First-principles data

According to r2SCAN+rVV10, Li2C6H4O8S2·4H2O [P-1] has a density of 1.96 g cm⁻³, an energy relative to competing phases of 104 meV/atom and a crystal binding energy relative to isolated atoms of 4.48 eV atom⁻¹.
According to r2SCAN, Rb₃Ir₂H₉ [P6₃/mmc, no. 194] has a density of 4.70 g cm⁻³, an energy relative to competing phases of -21 meV/atom and a crystal binding energy relative to isolated atoms of 3.07 eV atom⁻¹.
According to r2SCAN, Ni₃VTe₄ [P4̄3m, no. 215] has a density of 6.57 g cm⁻³, an energy relative to competing phases of 57 meV/atom, a crystal binding energy relative to isolated atoms of 3.72 eV atom⁻¹ and a DOS(E_F) of 0.50 per eV per atom.
According to r2SCAN, Ti₈O₁₃ [C2/m, no. 12] has a density of 4.32 g cm⁻³, an energy relative to competing phases of 6 meV/atom, a crystal binding energy relative to isolated atoms of 6.75 eV atom⁻¹ and a DOS(E_F) of 0.26 per eV per atom.
According to r2SCAN, YIrAl [Pnma, no. 62] has a density of 8.93 g cm⁻³, an energy relative to competing phases of -22 meV/atom, a crystal binding energy relative to isolated atoms of 5.96 eV atom⁻¹ and a DOS(E_F) of 0.55 per eV per atom.
According to r2SCAN, Cu₂Ga [P6₃/mmc, no. 194] has a density of 8.67 g cm⁻³, a crystal binding energy relative to isolated atoms of 3.62 eV atom⁻¹ and a DOS(E_F) of 0.179 per eV per atom.
At the r2SCAN level, beta-CoSn₃ shows a density of 8.19 g cm⁻³, an energy relative to competing phases of 91 meV/atom, a crystal binding energy relative to isolated atoms of 3.54 eV atom⁻¹ and a DOS(E_F) of 0.31 per eV per atom.
According to r2SCAN, double perovskite Ca₂NiWO₆ has a density of 6.09 g cm⁻³, an energy relative to competing phases of -4 meV/atom and a crystal binding energy relative to isolated atoms of 6.02 eV atom⁻¹.